Computed values

1. wurtzite ZnO(0001) film sandwiched between N-terminated ZrN(111) electrodes under short-circuit conditions, 8 cation planes thick, rock-salt ZrN strained to fit the film, abrupt single-domain model: r2SCAN+rVV10 (remark: not checked against measurements) out-of-plane strain at the film center relative to bulk with the same in-plane lattice parameters -0.5 %, average out-of-plane polar displacement of cations relative to anions in the bulk 0.63 angstrom